## bixbyite Y$_2$O$_3$, complex formed by Ge incorporated on the Y sublattice and a missing O atom, charge 0, spin 1/2, on the Y site with 6 O at a mean 2.28 Å, about C1 symmetry, nucleus: Y with 5 O at 2.21 to 2.30 Å, 3.79 Å from the atom with the most spin
PBEsol on HSE06 geometries results
remark: this charge is never the stable one; the isotropic part lacks core polarization
A$_{iso}$(⁸⁹Y): -56.0 MHz
⁸⁹Y uniaxial hyperfine constant (A∥ − a$_{iso}$)/2: -4.85 MHz

## hydroxylated monoclinic HfO2(-111), with 2.3 terminal OH, 2.3 bridging OH and 2.3 H2O per nm², C atom (in C4F5; bonded to 2 C and F; C-C 1.35 to 1.43 Å, C-F 1.37 Å) of reacted hexafluorobutadiene (split into F (on Hf) and C4F5 (on O)), coverage 0.76 per nm²
r2SCAN on r2SCAN+rVV10 geometries results
remark: other products may be lower
ground-state Bader charge of C: 0.73 e
final-state Bader charge of C, including the core-hole charge: -0.60 e
screening electrons gained by the adsorbate with the core hole (Bader count, which overstates charge transfer): 0.23

## amorphous In-Ga oxide (In:Ga = 2:1), O atom (neighbours Ga at 1.91 Å (which has 5 O), In at 2.04 Å (5 O), In at 2.07 Å (5 O); 3.92 Å from the defect) at an O vacancy (charge +2; the missing O was bonded to 3 In and 1 Ga; nearest metals Ga at 1.8 Å, In at 2.1 Å, In at 2.1 Å, In at 2.6 Å and Ga at 3.8 Å)
r2SCAN with a full core hole results
remark: such values missed their lab check; a learned potential made the glass; includes a lasting rearrangement of the glass
O K-edge absorption onset shift relative to the same atom without the defect: -0.10 eV
O K-edge XAS centroid shift vs. the same atom in the defect-free structure: 0.09 eV

## (100) face of β-ZrF$_4$, reaction Zr(dmae)2* + F* + Hdmae(g) → Zr(dmae)3* + HF(g) (dmae = 2-dimethylaminoethoxide) at a top Zr atom (originally bonded to 6 F), 1.54 nm² cell
HSE06-D3(BJ)//r2SCAN+rVV10 results
remark: not checked against measurements; a state may be metastable
ligand uptake energy (negative = exothermic): 0.49 eV

## α-quartz SiO2 in P3221, S on O's site next to interstitial F, charge 0, spin 1/2, about C1 symmetry, nucleus: O with 2 Si at 1.61 to 1.62 Å, 3.19 Å from the atom with the most spin
DFT-HSE06 results
Fermi contact hyperfine coupling a$_{iso}$ of ¹⁷O: -5.96 MHz
axial component of the ¹⁷O hyperfine tensor, (A∥ − A$_{iso}$)/2: -1.54 MHz
oxygen-17 quadrupole coupling constant (QCC): -5.45 MHz
electric field gradient asymmetry parameter: 0.21
atomic spin population (Voronoi partitioning): 0.013 electrons
PAW-sphere s spin population of the atom: 0.001 electrons

## gaseous Te(NH2)(NHtBu), name: amido(tert-butylamido)tellurium
CCSD(T)//ωB97X-D3(BJ) results
remark: not checked against measurements; the ion is at best metastable
adiabatic ionization energy: 7.28 eV

## clean Si(001)-2×1, reaction GeH3C4H9(g) → GeH2C4H9* + H* (dissociative adsorption) at neighbouring atoms of two dimers in one row (bare Si and bare Si), 2.36 nm² cell
rev-vdW-DF2//r2SCAN+rVV10 results
remark: r2SCAN+rVV10 missed its lab check on barriers; a state with two lone dangling bonds may have a lower, spin-polarized form
energy barrier relative to the adsorbed reactants: 0.34 eV
saddle-point energy relative to the reactant asymptote: -0.45 eV
reverse activation barrier E$_a$,r: 1.62 eV
overall reaction barrier, taken as the largest uphill energy difference from any earlier to any later state: 0.34 eV

## AlClI* on Al/Cu-terminated η2-CuAl(001), Miller indices in the b < c < a setting
optB88-vdW//rev-vdW-DF2 results
remark: the same calculation in rev-vdW-DF2 missed its lab check
ΔE$_f$ [Al(s), HCl(g), HI(g), H$_2$(g) reference]: -3.58 eV

## AlCl₃/Al-terminated Al₃Ta(110) with an F precoverage of 8.6 nm⁻², simulation cell of 1.4 nm² in the surface plane
RPBE//rev-vdW-DF2 results
remark: a rough estimate, and no saddle; the path's top lies elsewhere
ΔE$_{pen}$ of the molecule through the layer, relative to the free gas-phase molecule: 1.86 eV

## hydrogen interstitial near the interface between orthorhombic Hf$_{0.5}$Zr$_{0.5}$O$_2$(100) and amorphous Al$_2$O$_3$, 6.5 Å into the orthorhombic Hf0.5Zr0.5O2 from interface 1, bonded to 1 O at charge +1, bonded to 1 Hf + 1 Zr at charge -1
DFT-HSE06 results
remark: one site in one model; a metastable level; the H stays a proton, with its electrons on the stack's own atoms; its depth differs with its charge; this method missed its lab check
trap energy E$_T$ − E$_V$ for the 0/-1 transition, with respect to the a-Al$_2$O$_3$ valence band: 2.50 eV
CTL (0/-1) depth below the a-Al$_2$O$_3$ CBM: 2.94 eV

## single adatom of In on a one-layer-thick MoTe$_2$ sheet
r2SCAN+rVV10 results
remark: this method missed its lab check on metal adatoms
adatom adsorption energy, E$_{ads}$ = E(slab+atom) − E(slab) − E(atom): -1.314 eV

## Pt(cod)* ⟶ Pt* + cod* over platinum(111), cod: 1,5-cyclooctadiene
rev-vdW-DF2 results
remark: a much lower path may exist; DFT didn't follow the whole path
transition-state Pt–C bond length for the bond being broken: 2.71 angstrom
absolute value of the transition-state imaginary frequency, frozen slab: 120 cm-1
q$_{ads}$(TS), net Bader charge: 0.19 e
ZPE(TS) − ZPE(reactant state): -0.13 eV

## alpha-Al$_2$O$_3$ in R$\bar{3}$c, rhombohedral, complex formed by C incorporated on the O sublattice and C incorporated on the O sublattice, charge -1, spin 1/2, about C1 symmetry, nucleus: C with 1 C at 1.59 Å and 4 Al at 1.92 to 2.13 Å, part of the defect, 1.59 Å from the atom with the most spin
DFT-HSE06 results
principal ¹³C hyperfine coupling constant of smallest magnitude: -16.0 MHz
A(¹³C) principal value (second largest in magnitude): -17.4 MHz
¹³C hyperfine principal value A$_{zz}$ (largest in magnitude): 41.2 MHz
core-polarization correction to the ¹³C Fermi-contact hyperfine coupling: -20.2 MHz

## NiAl in Pm-3m, randomly placed Ta atoms on Al sites, 6.1 per 100 lattice sites, or 12% of the Al sites, begun with parallel moments
DFT-PBEsol results
mean absolute local magnetic moment: 0.00 μB
max. abs. site magnetic moment: 0.00 μB

## gas-phase dissociative ionization e⁻ + Te(NH2)(NEt2) → Te(NH2) + NEt2⁺ (rearranged) + 2 e⁻
PBE0-D3(BJ)//ωB97X-D3(BJ) results
remark: not checked against measurements
thermochemical threshold E$_{th}$(0 K): 6.89 eV

## amorphous Ga-Zn mixed oxide with a molar Ga-to-Zn ratio of 2:1, Zn atom (bonded to 4 O at 1.89 to 2.03 Å), defect-free, quenched sample 5
LAK on r2SCAN geometries results
remark: such values missed their lab check; a learned potential made the glass
C_Q (e²qQ/h) of ⁶⁷Zn: -22.9 MHz